Simulation summary

1. Fe4PtNi in P2/m: PBEsol near-Fermi-level density of states (DOS, window half-width ≈ 0.4 eV) 1.042 states/eV per atom, spin polarisation near the Fermi level -12.17 %, maximum atom-resolved spin moment 2.575 μ_B
2. tetragonal AgInS2, Tl replacing In (Tl_In), 1 in 8: HISS theoretical max. energy gap near EF 1.718 eV, theoretical occupied-unoccupied gap 1.718 eV; vs experiment: undoped AgInS2 (chalcopyrite, I-42d): band gap = 1.9 eV
3. SrCaZn2Si2 in P-3m1, neutral Zn-on-Si antisite, 24-atom cell, from the pure elements: HSE06 (remark: doubtful: it includes the strain energy of another functional's geometry) formation energy E_f 1.30 eV
4. Nb5Mo3 in P4/mmm, neutral interstitial C (C_i), 32-atom cell: HSE06 near-Fermi-level density of states (DOS, window half-width ≈ 0.4 eV) 0.676 states/eV per atom